First-principles data

Q: What does HSE06 give for freestanding 2H-WS$_{2}$ (monolayer, 4% biaxial tensile strain) with one adsorbed Ti atom (remark: not checked against measurements)?
A: The formation enthalpy of the neutral defect relative to hcp Ti is 1.92 eV.

Q: What does r2SCAN+rVV10 give for the W_Mo-V_S defect pair in a free-standing 2H-MoS$_{2}$ monolayer (remark: not checked against measurements)?
A: The formation energy when neutral (from bcc W, bcc Mo and α-S) is 3.19 eV.

Q: What does rev-vdW-DF2 give for the C_Se substitution with a neighbouring V_Se on the far side of free-standing 1L 2H-WSe$_{2}$ (remark: a lower bound, as the guest's own compounds aren't counted; not checked against measurements)?
A: The formation energy of the neutral defect under W-rich conditions, with C from graphite is 3.00 eV and the formation energy of the neutral defect under Se-rich conditions, with C from graphite is 4.48 eV.

Task: estimate the rev-vdW-DF2 result for interstitial Se inside the layer in free-standing monolayer 1T-PtSe2 (remark: depends on the cell's size; the same atoms are lower as another defect; not checked against measurements).
Answer: neutral-state formation energy with the Se chemical potential set to elemental solid Se 2.39 eV, E$_{f}$ (q = 0, Pt-rich) 2.83 eV and E$_{f}$ (q = 0, Se-rich) 2.39 eV

Q: What does r2SCAN+rVV10 give for W_Mo–H_ad complex in free-standing monolayer 2H-MoSe$_{2}$ (remark: the same atoms are lower as another defect; a lower bound, as the guest's own compounds aren't counted; not checked against measurements)?
A: The formation energy of the neutral defect in the Mo-rich limit, with W and H chemical potentials taken from bcc W and gaseous H$_{2}$ is 2.14 eV and the formation energy of the neutral defect in the Se-rich limit, with W and H chemical potentials taken from bcc W and gaseous H$_{2}$ is 0.09 eV.

Q: What does HSE06 give for magnesium atom replacing tin in a free-standing 1T-SnS$_{2}$ monolayer (remark: not checked against measurements)?
A: The formation energy when neutral (from hcp Mg and α-Sn) is -0.18 eV.

Q: What does r2SCAN+rVV10 give for boron atom replacing sulfur in a free-standing 1T-HfS$_{2}$ monolayer (remark: depends on the cell's size; not checked against measurements)?
A: The formation energy when neutral (from α-B and α-S) is 5.78 eV.

Task: estimate the HSE06 result for substitutional Br on the Se site in freestanding GaSe monolayer (remark: a lower bound, as the guest's own compounds aren't counted; not checked against measurements).
Answer: E$_{f}$(q = 0), Ga-rich, μ_Br = μ(solid Br) 0.05 eV and E$_{f}$(q = 0), Se-rich, μ_Br = μ(solid Br) 1.47 eV

Q: What does HSE06 give for isolated osmium adatom on an unsupported 2H-MoTe$_{2}$ monolayer (remark: the same atoms are lower as another defect; a hybrid suits the metal reservoir poorly; not checked against measurements)?
A: The formation enthalpy of the neutral defect relative to hcp Os is 5.41 eV.

Q: What does rev-vdW-DF2 give for C on Se's site in free-standing monolayer InSe (remark: a lower bound, as the guest's own compounds aren't counted; not checked against measurements)?
A: The formation energy of the neutral defect under In-rich conditions, with C from graphite is 3.76 eV and the formation energy of the neutral defect under Se-rich conditions, with C from graphite is 4.65 eV.

Task: estimate the HSE06 result for Co-for-Pd substitution in suspended single-layer penta-PdSe$_{2}$ (remark: a hybrid suits the metal reservoir poorly; not checked against measurements).
Answer: formation energy when neutral (from hcp Co and fcc Pd) 0.51 eV

Task: estimate the r2SCAN+rVV10 result for N-site Co substitutional in a freestanding hexagonal BN sheet (remark: depends on the cell's size; a lower bound, as the guest's own compounds aren't counted; not checked against measurements).
Answer: E$_{f}$(q = 0), B-rich, μ_Co = μ(hcp Co) 5.25 eV and E$_{f}$(q = 0), N-rich, μ_Co = μ(hcp Co) 7.94 eV

Q: What does r2SCAN+rVV10 give for a vacancy of S in free-standing monolayer WSSe (Janus 2H) (remark: not checked against measurements)?
A: The neutral-defect formation energy with μ_S from α-S is 3.35 eV.